| Formula | Space group | Theory | Result |
|---|---|---|---|
| BeNaAs | P4/nmm | PET-OMat-S (machine-learned potential) | elastic constant C44 28.43 GPa; Poisson's ratio (Hill average) 0.220; longitudinal speed of sound in a polycrystal 4.986 km/s; transverse speed of sound in a polycrystal 2.986 km/s; elastic Debye temperature 378.3 K |
| PdZnSrGe₂ | I4̄m2 | PET-MAD-S 1.6 (machine-learned potential) | elastic constant C44 37.85 GPa; Poisson's ratio (Hill average) 0.297; longitudinal speed of sound in a polycrystal 4.229 km/s; transverse speed of sound in a polycrystal 2.274 km/s; elastic Debye temperature 280.1 K |
| ordered In₀.₈Al₀.₂As₀.₈Sb₀.₂ | R3m | PET-MAD-S 1.6 (machine-learned potential) | elastic constant C44 21.15 GPa; Poisson's ratio (Hill average) 0.304; Vickers hardness (empirical estimate) 3.664 GPa; longitudinal speed of sound in a polycrystal 4.048 km/s; transverse speed of sound in a polycrystal 2.146 km/s; elastic Debye temperature 233.5 K |
| GeSi₁₃ | R3m | PET-OMat-S (machine-learned potential) | elastic constant C44 52.75 GPa; Poisson's ratio (Hill average) 0.218; Vickers hardness (empirical estimate) 8.893 GPa; longitudinal speed of sound in a polycrystal 8.052 km/s; transverse speed of sound in a polycrystal 4.836 km/s; elastic Debye temperature 580.8 K |